First-principles data

Crystal, Symmetry, Method, Result
Y2Pd2Al, P4/mbm, SevenNet-0 (machine-learned potential), "elastic tensor component C44 24.59 GPa; isotropic Poisson ratio (VRH) 0.402; polycrystalline longitudinal elastic wave velocity v_l 4.129 km/s; speed of sound (shear waves, polycrystal) 1.669 km/s; θ_D^el 202.1 K"
La2Pd2SiAs, P-6m2, PET-OMAD-S (machine-learned potential), "elastic tensor component C44 27.75 GPa; isotropic Poisson ratio (VRH) 0.368; polycrystalline longitudinal elastic wave velocity v_l 4.093 km/s; speed of sound (shear waves, polycrystal) 1.870 km/s; θ_D^el 225.1 K"
CoInRhSc, "F-43m, No. 216", GGA-PBEsol, "elastic tensor component C44 88.08 GPa; isotropic Poisson ratio (VRH) 0.295; polycrystalline longitudinal elastic wave velocity v_l 5.438 km/s; speed of sound (shear waves, polycrystal) 2.930 km/s; θ_D^el 392.7 K"
Nb5WMn4, P4/mmm, SevenNet-0 (machine-learned potential), "elastic tensor component C44 14.50 GPa; isotropic Poisson ratio (VRH) 0.439; polycrystalline longitudinal elastic wave velocity v_l 5.223 km/s; speed of sound (shear waves, polycrystal) 1.720 km/s; θ_D^el 237.2 K"
Ag₂BiPSr₂, "P3m1, No. 156", PET-OMAD-S (machine-learned potential), "elastic tensor component C44 25.22 GPa; isotropic Poisson ratio (VRH) 0.249; polycrystalline longitudinal elastic wave velocity v_l 3.454 km/s; speed of sound (shear waves, polycrystal) 1.997 km/s; θ_D^el 223.0 K"
TiW₆, "R-3, No. 148", EAM (force field), "elastic tensor component C44 126.4 GPa; isotropic Poisson ratio (VRH) 0.280; polycrystalline longitudinal elastic wave velocity v_l 5.101 km/s; speed of sound (shear waves, polycrystal) 2.822 km/s; θ_D^el 370.6 K"
AlNiS₂, "I-42d, No. 122", PET-OMat-S (machine-learned potential), elastic tensor component C44 23.85 GPa; isotropic Poisson ratio (VRH) 0.400
Ga4Al2N3AsP2, R3, SevenNet-l3i5 (machine-learned potential), elastic tensor component C44 25.12 GPa; highest zone-center phonon frequency of the computed cell 468.5 cm^-1; enthalpy of mixing ΔH_mix from the R3 end members Ga₄Al₂N₃P₃ and Ga₄Al₂N₃As₃ 1.587 meV/atom; isotropic Poisson ratio (VRH) 0.348; empirically predicted hardness H_V 3.910 GPa; polycrystalline longitudinal elastic wave velocity v_l 5.008 km/s
Br₄HgLi₂, "I-4, No. 82", PET-OMat-S (machine-learned potential), "elastic tensor component C44 6.70 GPa; isotropic Poisson ratio (VRH) 0.300; polycrystalline longitudinal elastic wave velocity v_l 2.078 km/s; speed of sound (shear waves, polycrystal) 1.110 km/s; θ_D^el 117.7 K"
CaRuC, P4/nmm, PET-MAD-S 1.6 (machine-learned potential), elastic tensor component C44 16.49 GPa; isotropic Poisson ratio (VRH) 0.272
Al₄Cu₅Ni, "P3m1, No. 156", PET-OMat-S (machine-learned potential), elastic tensor component C44 17.22 GPa; isotropic Poisson ratio (VRH) 0.376
Co₂Fe₃Ni₃, "P4mm, No. 99", EAM (force field), "elastic tensor component C44 109.2 GPa; isotropic Poisson ratio (VRH) 0.336; polycrystalline longitudinal elastic wave velocity v_l 5.130 km/s; speed of sound (shear waves, polycrystal) 2.550 km/s; θ_D^el 380.5 K"